With HSE06 on r2SCAN geometries, we obtain for an O atom (bonded to 1 In and 2 Ga at 1.81 to 2.35 Å) in In-Ga-Zn oxide (amorphous, 1:2:1 metal atomic ratio) (non-defective cell, melt-quench realization 5) (remark: such values missed their lab check; a learned potential made the glass; the sign means little, as η is near 1) a ¹⁷O C_Q of -5.16 MHz.
With HSE06 on r2SCAN geometries, we obtain for an O atom (bonded to 1 Ga and 2 Zn; 3.72 Å from the defect) at interstitial H (charge +1; as a hydroxyl; nearest metals Zn at 2.3 Å, Ga at 2.3 Å, Zn at 2.4 Å, Ga at 2.6 Å and Ga at 2.6 Å) in amorphous Ga-Zn mixed oxide with a molar Ga-to-Zn ratio of 1:1 (remark: such values missed their lab check; a learned potential made the glass) a ¹⁷O C_Q of 5.55 MHz.
Calculations on an O atom (bonded to 1 In, 1 Ga and 1 Zn; 3.79 Å from the defect) at an O vacancy (charge +2; the missing O was bonded to 2 Ga and 1 Zn; nearest metals Ga at 1.9 Å, Zn at 2.1 Å, Ga at 2.6 Å, Ga at 3.4 Å and Ga at 3.4 Å) in amorphous In-Ga-Zn oxide (In:Ga:Zn = 1:4:1) with DFT (r2SCAN) (remark: such values missed their lab check; a learned potential made the glass; includes a lasting rearrangement of the glass; the sign means little, as η is near 1) yield a ¹⁷O C_Q of -5.27 MHz and a ηQ of 0.93.
With DFT (r2SCAN), we obtain for an O atom (bonded to 1 In and 3 Ga; 2.81 Å from the defect) at an O vacancy with one H 2.2 Å away (charge -1; as H on metal; the missing O was bonded to 3 Ga; the metals nearest to the vacant site are Ga at 1.5 Å, Ga at 1.6 Å, Ga at 2.2 Å, In at 3.2 Å and Ga at 3.4 Å) in amorphous In-Ga mixed oxide with a molar In-to-Ga ratio of 1:5 (remark: such values missed their lab check; a learned potential made the glass; metals trap two of the electrons, and in HSE06 such forms are almost never as stable as charge +1) a ¹⁷O C_Q of -0.84 MHz and a ηQ of 0.48.
With DFT (r2SCAN), we obtain for an O atom (bonded to 3 Ga; 3.35 Å from the defect) at interstitial H (charge -1; as a hydroxyl; nearest metals Ga at 2.3 Å, Ga at 2.3 Å, Zn at 3.0 Å, Ga at 3.0 Å and Ga at 3.1 Å) in amorphous Ga-Zn oxide (Ga:Zn = 5:1) (remark: such values missed their lab check; a learned potential made the glass; the structure isn't a minimum in HSE06; metals trap two of the electrons) a ¹⁷O C_Q of 5.07 MHz and a ηQ of 0.61.